Simulation summary

| Compound | Space group | Case | Method | Result |
|---|---|---|---|---|
| SrLa2SnO6 | #148 | under uniaxial strain of -3% in the [11-20] direction | r2SCAN+SOC | strain energy per atom 6.437 meV/atom; axial stress under uniaxial loading (tensile positive) -4.263 GPa |
| rock-salt BaO | Fm-3m | +0.5% biaxial strain in the (110) plane | PET-OMAD-S+D3(BJ) (machine-learned potential) | strain energy per atom 0.432 meV/atom; average in-plane stress (tensile positive) 0.679 GPa |
| SnGeSi6 | #25 | +3% [010]/[001] shear strain | GFN1-xTB (tight binding) | strain energy per atom 2.828 meV/atom; τ_shear 1.297 GPa |
| NaAl2S3I | #8 | -1.5% equibiaxial strain in (001) | DFT-r2SCAN | strain energy per atom 2.687 meV/atom; average in-plane stress (tensile positive) -1.105 GPa |